Simulation summary

Formula & System & Theory & Remark & Result \\
\hline
Hf(CH$_{3}$)$_{2}$* fragmentation step giving Hf(CH$_{3}$)* + CH$_{3}$* on a HfN(100) slab with an Hf/N mixed termination & - & harmonic transition-state theory on optB88-vdW//rev-vdW-DF2 & the same calculation in rev-vdW-DF2 missed its lab check on barriers & log10 of the forward rate constant in s⁻¹ (200 °C) -0.7; log10 of the forward rate constant in s⁻¹ (300 °C) 1.7; log10 of the forward rate constant in s⁻¹ (400 °C) 3.4; log10 of the backward rate constant in s⁻¹ (300 °C, per site at unit coverages) 8.0 \\
the reaction WO2Cl2* → WOCl2* + O* on Si-terminated tetragonal WSi2(112) precovered with 7.2 H per nm² & 1.24 nm² cell & harmonic transition-state theory on RPBE//rev-vdW-DF2 & the layer rearranges into a higher form than its reference, and a lower one may exist; may be too fast, as any rise to the separated fragments isn't counted & log10 of the forward rate constant in s⁻¹ (200 °C) 2.0; log10 of the forward rate constant in s⁻¹ (300 °C) 3.9; log10 of the forward rate constant in s⁻¹ (400 °C) 5.1 \\